Task: estimate the r²SCAN on HSE06 geometries result for a N substitutional on As neighboring a Se substitutional on As in zincblende gallium arsenide (space group F-43m) (charge 0, spin 1/2, about Cs symmetry, nucleus: As with 4 Ga at 2.44 to 2.50 Å, 2.5 Å from the atom with the most spin, mean of 2 alike) (remark: this charge is never the stable one; the cell is far too small for this state; rough, as it's sensitive to the k-mesh; the isotropic part lacks core polarization; in a test radical the isotropic part was over 25% off the all-electron value).
Answer: isotropic part of the ⁷⁵As hyperfine interaction 161 MHz and axial hyperfine interaction parameter b for ⁷⁵As (where A∥ = a + 2b) 6.77 MHz